Calculations on R-3m RbLuO2(10-14) on R-3m KLuS2(0001), fit 2 with r2SCAN+rVV10 yield a work of separation of 0.496 J/m², a shortest distance across of 2.67 Å and an interface dipole of 1.38 eV.